Computed values

Calculations on C_i in 4H-SiC (4H polytype, charge -1, spin 1/2, about Cs symmetry, nucleus: C with 4 Si at 1.86 to 1.89 Å, 2.79 Å from the atom with the most spin, mean of 2 alike) with HSE yield an isotropic ¹³C hyperfine coupling a of 16.4 MHz, an axial ¹³C hyperfine coupling b (A∥ = a + 2b) of 2.48 MHz, a net spin on the atom (in its Voronoi cell) of 0.024 electrons, a net s spin on the atom (in its PAW sphere) of 0.003 electrons and a net p spin on the atom (in its PAW sphere) of 0.011 electrons.